{"formula": "Li-Ta co-doped wurtzite GaN with 12.5% Li and 12.5% Ta on the cation sites", "case": "stress-free, one quasi-random Ga36Li6Ta6N48 cell, single domain", "xc": "DFT-LDA", "remark": "not checked against measurements; the gap is narrow, which makes responses unsure", "piezoelectric stress coefficient e31 [C/m2]": -0.63, "piezoelectric stress coefficient e15 [C/m2]": -0.24, "e31,f [C/m2]": -0.59}
{"formula": "Yb-substituted polar orthorhombic ZrO2 with Yb on 18.8% of cation sites and 4.69% of the O sites vacant to compensate it", "case": "stress-free, one quasi-random Zr26Yb6O61 cell, single domain, axis 1 the long one and 3 along the polarization as counted from fluorite", "xc": "r2SCAN+rVV10", "remark": "not checked against measurements; the polar phase is strongly distorted", "piezoelectric stress coefficient e31 [C/m2]": 0.45, "piezoelectric stress coefficient e32 [C/m2]": -0.70, "piezoelectric stress coefficient e15 [C/m2]": 0.21, "piezoelectric stress coefficient e24 [C/m2]": 0.51}
{"formula": "Sb-substituted polar orthorhombic Hf0.5Zr0.5O2 with Sb on 12.5% of cation sites and 3.12% of the O sites vacant to compensate it", "case": "stress-free, one quasi-random Hf14Zr14Sb4O62 cell, single domain, axis 1 the long one and 3 along the polarization as counted from fluorite", "xc": "r2SCAN meta-GGA", "remark": "not checked against measurements", "piezoelectric stress coefficient e31 [C/m2]": -2.53, "piezoelectric stress coefficient e32 [C/m2]": -2.61, "piezoelectric stress coefficient e15 [C/m2]": -0.94, "piezoelectric stress coefficient e24 [C/m2]": 0.73}
{"formula": "Gd-substituted polar orthorhombic HfO2 with Gd on 6.25% of cation sites and 1.56% of the O sites vacant to compensate it", "case": "(111) film at +3% biaxial strain, one quasi-random Hf30Gd2O63 cell, single domain, axis 1 the long one and 3 along the polarization as counted from fluorite", "xc": "r2SCAN+rVV10", "remark": "not checked against measurements", "piezoelectric stress coefficient e31 [C/m2]": -3.97, "piezoelectric stress coefficient e32 [C/m2]": -2.58, "piezoelectric stress coefficient e15 [C/m2]": -0.63, "piezoelectric stress coefficient e24 [C/m2]": 0.62}
{"formula": "Gd-substituted polar orthorhombic Hf0.5Zr0.5O2 with Gd on 6.25% of cation sites and 1.56% of the O sites vacant to compensate it", "case": "(001) film at -3% biaxial strain, one quasi-random Hf15Zr15Gd2O63 cell, single domain, axis 1 the long one and 3 along the polarization as counted from fluorite", "xc": "r2SCAN meta-GGA", "remark": "not checked against measurements", "piezoelectric stress coefficient e31 [C/m2]": -0.53, "piezoelectric stress coefficient e32 [C/m2]": -1.90, "piezoelectric stress coefficient e15 [C/m2]": 0.06, "piezoelectric stress coefficient e24 [C/m2]": 0.85}
{"formula": "Al-substituted polar orthorhombic ZrO2 with Al on 6.25% of cation sites and 1.56% of the O sites vacant to compensate it", "case": "(111) film at -1% biaxial strain, one quasi-random Zr30Al2O63 cell, single domain, axis 1 the long one and 3 along the polarization as counted from fluorite", "xc": "DFT (PBEsol)", "remark": "not checked against measurements", "piezoelectric stress coefficient e31 [C/m2]": -0.10, "piezoelectric stress coefficient e32 [C/m2]": -2.92, "piezoelectric stress coefficient e15 [C/m2]": 0.19, "piezoelectric stress coefficient e24 [C/m2]": 1.09}
{"formula": "polar orthorhombic (Pca21) ZrO2 with Si on 6.25% of the cation sites", "case": "(001) film at -2% biaxial strain, one quasi-random Zr30Si2O64 cell, single domain, axis 1 the long one and 3 along the polarization as counted from fluorite", "xc": "DFT-LDA", "remark": "not checked against measurements", "piezoelectric stress coefficient e31 [C/m2]": -1.28, "piezoelectric stress coefficient e32 [C/m2]": -3.39, "piezoelectric stress coefficient e15 [C/m2]": -0.14, "piezoelectric stress coefficient e24 [C/m2]": 1.29}
{"formula": "polar orthorhombic (Pca21) Hf0.5Zr0.5O2 with Y on 6.25% of the cation sites and compensating vacancies on 1.56% of the O sites", "case": "(001) film at -3% biaxial strain, one quasi-random Hf15Zr15Y2O63 cell, single domain, axis 1 the long one and 3 along the polarization as counted from fluorite", "xc": "DFT-LDA", "remark": "not checked against measurements", "piezoelectric stress coefficient e31 [C/m2]": -0.05, "piezoelectric stress coefficient e32 [C/m2]": -1.88, "piezoelectric stress coefficient e15 [C/m2]": 0.16, "piezoelectric stress coefficient e24 [C/m2]": 0.95}